{"formula": "a-InGaZnO4 obtained at a quenching rate of 3 K ps⁻¹", "case": "Ga atom (bonded to 4 O at 1.81 to 1.97 Å) (the higher in coupling of 2 such), defect-free, quenched sample 2", "xc": "r2SCAN with semicore states", "remark": "such values missed their lab check; a learned potential made the glass", "quadrupole coupling C_Q of ⁷¹Ga [MHz]": 27.8}